Calculated properties

[PBEsol+SOC] MoWO4 in P4/mmm (remark: doubtful: it includes the strain energy of another functional's geometry): energy relative to the composition-weighted average of MoO2 and WO2 in their Fm-3m forms = 49.56 meV per atom